Simulation summary

## KRhSe2(10-10) (P-3m1), d_slab = 9.9 Å
DFT-PBEsol results
electron affinity: 3.85 eV

## IrBiTe (P213), (001) surface, 9.8 Å film
HSE12 results
electron affinity: 4.40 eV

## Si2Se, two-dimensional crystal
DFT-HSE06 results
electron affinity: 4.51 eV

## discandium trisulfide(0 1 0) (C2/c), d_slab = 16.3 Å
DFT-r2SCAN results
electron affinity: 4.34 eV

## ScSiSe3, Ge_{Si} in a sheet, site fraction 1/8
DFT-PBEsol results
electron affinity: 4.94 eV

## FeAsSe(0 1 0) (P2_1/c), d_slab = 5.8 Å
DFT-PBEsol results
electron affinity: 4.65 eV

## SnGe2(0 0 1) (I4_1/amd), 18.0 Å thick hydrogen-passivated film
DFT (LDA) results
electron affinity: 3.96 eV

## Na6OTe2(10-10) (P-3m1), d_slab = 5.9 Å
r²SCAN+D4 results
electron affinity: 3.43 eV